monoclinic ordered SrZn0.5Cd1.5AlSi in C2; PET-OMat-S (machine-learned potential); cell volume per atom 22.9 Å^3/atom
tetragonal RhCu2In in P4/mmm, +2.4% uniaxial strain parallel to [001]; r²SCAN; cell volume per atom 14.3 Å^3/atom